Computed values

We ran PBE+D3(BJ) on trigonal NbSn3S7Se (space group P3m1, trigonal) (cell parameters taken from NbMo3S7Se) and found that its near-Fermi-level density of states (DOS, window half-width ≈ 0.4 eV) is 0.461 states/eV per atom.